DFT results

monoclinic Mg2Ni2Ga [C2/c, monoclinic] by r2SCAN → ρλ along the worst axis 27.4 ×10⁻¹⁶ Ω m²
orthorhombic Sc2Mn3Si5 [Ibam, orthorhombic] by r2SCAN → ρλ along the worst axis 110 ×10⁻¹⁶ Ω m², current spin polarization -19 %